DFT results

Ba$_{2}$CuIO$_{6}$ (#139) by DFT-r2SCAN => magnetic moment per atom 0.01 μB per atom
Mg2AuAlSe4 (I-42m) by r2SCAN+rVV10 => average volume of magnesium atoms by Bader partitioning 6.7 Å3, average volume of gold atoms by Bader partitioning 27.9 Å3, average volume of aluminum atoms by Bader partitioning 6.2 Å3, average volume of selenium atoms by Bader partitioning 37.9 Å3
CaNi$_{5}$ (#191) by DFT-r2SCAN (remark: metallic, and in good metals electrons carry most of the heat) => Pugh's ductility index (B/G) 1.95, speed of longitudinal sound waves 5.83 km s⁻¹, S-wave velocity V$_{S}$ 3.22 km s⁻¹, average speed of sound 3.59 km s⁻¹, θ$_{D}$ 450 K, κ$_{L}$,min 1.2 W/(m K)
CsTi$_{2}$OTe$_{2}$ (#123) by DFT-HSE06 => computed E$_{gap}$ 0.00 eV